According to GGA-PBEsol, a (001)-oriented orthorhombic intermetallic Mn₂Co surface (space group No. 69) (18.0 Å film) has a net magnetization of 1.49 μB/atom. At the r²SCAN level, the (100) surface of tetragonal MnGaGe (manganese gallium germanide) (space group No. 129) (3.9 Å film) shows a net magnetization of 1.31 μB/atom. At the r²SCAN level, a (001)-oriented monoclinic intermetallic RhCo surface (space group No. 12) (7.9 Å film) shows a net magnetization of 1.40 μB/atom. At the DFT-LDA level, orthorhombic intermetallic Co₄Ni₂PtCu₅ (space group No. 25) shows a net magnetization of 0.64 μB/atom. According to DFT-LDA, the (001) surface of tetragonal Li₂MnCoAs₂ (lithium manganese cobalt arsenide) (space group No. 115) (18.7 Å film) (remark: doubtful) has a net magnetization of 0.19 μB/atom. According to DFT-LDA, an isolated sheet of monoclinic HfVS₄ (hafnium vanadium sulfide) (space group No. 10) (2 layers) has a net magnetization of 0.13 μB/atom. According to DFT-LDA, a (010)-oriented β-manganese pyrovanadate surface (space group No. 12) (8.5 Å film) has a net magnetization of 0.91 μB/atom. According to GGA-PBE, a (0001)-oriented film of cobalt (Co) (about 12 Å thick, with Ir for the outermost Co) has a net magnetization of 1.17 μB/atom. According to GGA-PBEsol, a (100)-oriented tetragonal intermetallic FeCo₂Ni surface (space group No. 119) (3.5 Å film) has a net magnetization of 1.80 μB/atom. At the HSE level, CsCoCl3 (space group P63/mmc) shows a net magnetization of 0.60 μB/atom. At the GGA-PBEsol level, the (101̄0) surface of rhombohedral cobalt aluminide (CoAl) (space group No. 166) (6.2 Å film) shows a net magnetization of 0.32 μB/atom. According to rSCAN, cubic VLi₆Br₂Cl₆ (space group No. 225) has a net magnetization of 0.20 μB/atom. At the RPBE level, a (001)-oriented film of intermetallic Pt₂Ni₃Cu (about 12 Å thick ({101} on the underlying tetragonal axes), with Ir for the outermost Ni) shows a net magnetization of 0.27 μB/atom. According to DFT-LDA, a (112̄0)-oriented rhombohedral TiKPBr surface (space group No. 160) (3.8 Å film) has a net magnetization of 0.25 μB/atom. At the GGA-PBE level, a (110)-oriented L21 AlAu₂Mn surface (9.0 Å film) shows a net magnetization of 1.04 μB/atom. According to HSE, monoclinic CrTaN₂ (chromium tantalum nitride) (space group No. 8) (remark: not the ground state) has a net magnetization of 0.84 μB/atom. At the GGA-PBEsol level, NaCl-type terbium monotelluride shows a net magnetization of 2.75 μB/atom. At the r2SCAN+rVV10 level, rhombohedral CoNiTi₂O₆ (cobalt nickel titanium oxide) (space group No. 146) (remark: not the ground state) shows a net magnetization of 0.50 μB/atom. According to HSE, the (010) surface of TiV3O8 (space group Immm) (9.7 Å film) has a net magnetization of 0.25 μB/atom. At the optB86b-vdW level, a (001)-oriented film of magnesium oxide (MgO) (about 10 Å thick, with Ni for the outermost Mg) shows a net magnetization of 0.33 μB/atom. At the DFT-LDA level, a (101̄0)-oriented film of TiCrSb₂ (titanium chromium antimonide) (about 14 Å thick, with Bi for the outermost Sb) shows a net magnetization of 0.61 μB/atom. At the r²SCAN level, NiGaS2Br2 (space group Pmm2) (remark: doubtful) shows a net magnetization of 0.04 μB/atom. According to GGA-PBE, the (010) surface of orthorhombic MnNiP (manganese nickel phosphide) (space group No. 62) (6.9 Å film) has a net magnetization of 0.83 μB/atom. At the GGA-PBE level, a (110)-oriented B2 FeCo surface (15.8 Å film) shows a net magnetization of 2.26 μB/atom.